| crystal | space group | case | method | remark | result |
|---|---|---|---|---|---|
| AgCd | No. 227 | - | GGA-PBEsol | - | density 10.04 g cm⁻³; ⟨dNN⟩ 2.871 Å; a 6.631 Å; average distance from the Ag site to its 8 nearest neighbors 2.871 Å |
| TiSi (titanium monosilicide) | No. 65 | +2% uniaxial strain along [010] | GGA-PBEsol | - | V/N 14.3 Å³/atom |
| WMo7Ir5Pt3 | No. 6 | -1% uniaxial strain along [001] | GGA-PBEsol | - | longest Mo–neighbour distance in the first coordination sphere 2.861 Å; mean ε_trans 0.273 % |
| ordered YSc1.5In0.5N3 | No. 8 | -3.6% biaxial strain in the (001) plane | SevenNet-0 (machine-learned potential) | - | V/N 12.3 Å³/atom |
| Sr2MnFeO6 | Fm-3m | - | GGA-PBEsol | - | net magnetization 0.69 Bohr magnetons per atom |
| Pt3SSe5 | - | two-dimensional crystal | GGA-PBE | - | a 3.716 Å; b 19.31 Å; ⟨dNN⟩ 2.488 Å; separation of the outermost nuclei along the surface normal 2.732 Å |
| YSc2In2N5 | Immm | - | rev-vdW-DF2 | - | calculated VBM–CBM gap 1.00 eV |
| ordered InP0.6As0.4 | No. 160 | - | PET-OMat-S (machine-learned potential) | - | K0 53 GPa |
| ordered Sn0.75Si0.25O2 | No. 71 | - | DFT-LDA | doubtful: it includes the strain energy of another functional's geometry | heat of formation -2.24 eV/atom |
| Li2Cr3NbO8 | R-3m | - | MACE-MPA-0 (machine-learned potential) | not the ground state; without LO-TO splitting | highest phonon wavenumber at q = 0 (without LO–TO splitting) 622 1/cm |
| tetragonal lead(II) titanate | No. 99 | - | HSE | - | calculated smallest direct gap 3.507 eV |
| HfTi3O8 | C222 | - | r²SCAN | without LO-TO splitting | highest phonon wavenumber at q = 0 (without LO–TO splitting) 843 1/cm |
| Ba4HfZrPb2O12 | P4/mmm | - | r²SCAN | - | calculated VBM–CBM gap 0.63 eV |
| Sb2CO5 | Imm2 | at 3 GPa | DFT-LDA | - | directional harmonic mean hole mass ⟨1/mh*⟩⁻¹ 1.211 mₑ |
| TiSnS4 | No. 156 | -2.25% uniaxial strain along [11-20], other dimensions held | PBE+D3(BJ) | doubtful: the gap is so narrow that the bands may be inverted | directional harmonic mean hole mass ⟨1/mh*⟩⁻¹ 0.209 mₑ |
| NbMoRh6 | No. 187 | - | WC | doubtful: it includes the strain energy of another functional's geometry | heat of formation -0.41 eV/atom |
| ilmenite-type manganese metastannate | No. 148 | +1.5% uniaxial strain along [1-100] | PBE+U | - | largest single-site spin moment (m_max) 4.606 μB |
| ZnCdGaSc3O8 | No. 160 | - | GGA-PBEsol | - | minimum optical phonon frequency ω_min at the Γ point (imaginary modes negative) 108.0 1/cm |
| Pb2NbSnO6 | No. 25 | - | vdW-DF-cx | doubtful: it includes the strain energy of another functional's geometry | heat of formation -1.83 eV/atom |
| In2AlAs2Sb | No. 44 | -1.2% biaxial strain in the (010) plane | GGA-PBE | - | V/N 29.4 Å³/atom |
| LaBiFe2O6 | P4/mmm | - | r²SCAN | - | electronic density of states near the Fermi level (within about 0.2 eV) 0.354 states/eV per atom; spin polarisation in the vicinity of the Fermi level -47.93 %; largest single-site spin moment (m_max) 3.360 μB |
| zeta-FeZn13 | - | - | GGA-PBEsol | - | electronic density of states near the Fermi level (within about 0.4 eV) 0.301 states/eV per atom |
| LaYNb2O8 | C2 | - | MACE-MPA-0 (machine-learned potential) | - | V/N 13.6 Å³/atom |
| PbCdS2 | No. 123 | at 1.5 GPa | r²SCAN | - | electronic density of states near the Fermi level (within about 0.2 eV) 0.099 states/eV per atom |